formula & symmetry & case & theory & result \\
\hline
TiMo$_{2}$Ga & P4/mmm & - & r2SCAN-L & density of states within about 0.2 eV of the Fermi energy 0.533 states/eV per atom \\
TaPd5 & Cmmm & +2.4% biaxial strain in the (010) plane, other dimensions held & HSE12s+SOC & density of states within about 0.2 eV of the Fermi energy 0.378 states/eV per atom; strain energy E$_{s}$ 21.43 meV per atom; mean in-plane stress (negative in compression) 8.819 GPa \\
MoSi2-type Au$_{2}$Al & - & (110) plane strained biaxially by +3% & r2SCAN+SOC & density of states within about 0.2 eV of the Fermi energy 0.215 states/eV per atom; mean Fermi velocity ⟨v$_{F}$⟩ 12.13 10⁵ m/s; mean in-plane stress (negative in compression) 3.703 GPa \\
Fe2Co & P-3m1 & +3% biaxial strain in the (0001) plane & r²SCAN & density of states within about 0.2 eV of the Fermi energy 0.384 states/eV per atom; spin polarization P close to the Fermi level -32.62 %; maximum site-projected spin moment 2.997 μ_B; strain energy E$_{s}$ 25.89 meV per atom; mean in-plane stress (negative in compression) 11.60 GPa \\
TiTa$_{2}$Nb$_{3}$ & P4/mmm & -3% uniaxial strain parallel to [110] & WC & density of states within about 0.2 eV of the Fermi energy 1.669 states/eV per atom \\
TiNiGa & P-62m & (10-10) plane strained biaxially by +1% & GGA-PBEsol & density of states within about 0.2 eV of the Fermi energy 0.653 states/eV per atom; strain energy E$_{s}$ 2.326 meV per atom; mean in-plane stress (negative in compression) 2.596 GPa \\
Z-phase TaCrN & P4/nmm & - & HSE06 & density of states within about 0.2 eV of the Fermi energy 0.282 states/eV per atom; modulus of rigidity (Hill average) 211.1 GPa; VRH Young's modulus 523.0 GPa; elastic constant C$_{11}$ 685.7 GPa; elastic constant C$_{12}$ 259.8 GPa; elastic constant C$_{13}$ 147.8 GPa \\
YZn$_{5}$ & F-43m & - & HSE06 & density of states within about 0.2 eV of the Fermi energy 0.282 states/eV per atom \\
InH$_{3}$ & Immm & - & N12 & density of states within about 0.2 eV of the Fermi energy 0.207 states/eV per atom; mean Fermi velocity ⟨v$_{F}$⟩ 4.435 10⁵ m/s \\
CaY$_{2}$Cu & P4/mmm & - & LDA & density of states within about 0.2 eV of the Fermi energy 1.339 states/eV per atom; mean Fermi velocity ⟨v$_{F}$⟩ 2.152 10⁵ m/s \\
NbNi$_{2}$In & Fm-3m & - & r²SCAN & density of states within about 0.2 eV of the Fermi energy 0.600 states/eV per atom; mean Fermi velocity ⟨v$_{F}$⟩ 3.494 10⁵ m/s; direction-averaged Drude plasma frequency 3.798 eV; direction-averaged ρλ 13.47 10⁻¹⁶ Ω m² \\
Co$_{2}$In$_{3}$ & P-3m1 & - & LDA & density of states within about 0.2 eV of the Fermi energy 0.882 states/eV per atom; spin polarization P close to the Fermi level -32.85 %; maximum site-projected spin moment 0.446 μ_B \\